{"compound": "monoclinic ordered Mg0.5Hg0.5Se0.25S0.75", "space_group": "Pm, #6", "method": "GGA-PBEsol", "speed of sound (shear waves, polycrystal) [km/s]": 1.756, "Debye characteristic temperature from elastic data [K]": 202.1}
{"compound": "monoclinic ordered CdS0.2Te0.3Se0.5", "space_group": "Pm, #6", "method": "PET-OMat-S (machine-learned potential)", "speed of sound (shear waves, polycrystal) [km/s]": 1.676, "Debye characteristic temperature from elastic data [K]": 178.5}